[band alignment (HSE06, as a correction to r2SCAN+rVV10)] Mo5 S36 Se6 W4 in P3, (0001)-oriented surface, against: water (remark: about 0.3 eV less on a face of like energy): limiting margin for splitting neutral water by HSE06 at the most stable face = 0.52 eV